First-principles data

lutetium-doped HfO<sub>2</sub> in the polar Pca2_1 phase, Lu on 6.25% of cation sites with compensating V_O on 1.56% of O sites (coherently strained (001) film, -2% biaxial, disorder represented by one Hf<sub>30</sub>Lu<sub>2</sub>O<sub>63</sub> quasirandom cell, single ferroelectric domain, 1-axis long, 3-axis parallel to the fluorite-referenced polarization) was studied in PBEsol (remark: not checked against measurements), where its e33 piezoelectric coefficient equals -0.68 C/m², its e31 piezoelectric coefficient equals -0.66 C/m², its e32 piezoelectric coefficient equals -1.34 C/m², its e15 piezoelectric coefficient equals 0.01 C/m² and its e24 piezoelectric coefficient equals 0.79 C/m².
gadolinium-doped Hf<sub>0.25</sub>Zr<sub>0.75</sub>O<sub>2</sub> in the polar Pca2_1 phase, Gd on 6.25% of cation sites with compensating V_O on 1.56% of O sites (stress-free, one Zr<sub>23</sub>Hf<sub>7</sub>Gd<sub>2</sub>O<sub>63</sub> SQS, monodomain, 1 = long axis, 3 = polarization direction with fluorite as the nonpolar reference) was studied in r²SCAN+rVV10 (remark: not checked against measurements), where its e33 piezoelectric coefficient equals -1.58 C/m², its e31 piezoelectric coefficient equals -1.39 C/m², its e32 piezoelectric coefficient equals -1.76 C/m², its e15 piezoelectric coefficient equals -0.20 C/m² and its e24 piezoelectric coefficient equals 0.66 C/m².